Computed values

MnIrSi (Pnma) was studied in DFT-PBE, where its magnetic moment per atom equals 0.0 Bohr magnetons per atom.